## PrZnSbO (P4/nmm)
r2SCAN shifted to the HSE06 gap results
refractive index at 589 nm (E ⊥ c): 3.84
refractive index n_c at 589 nm: 3.48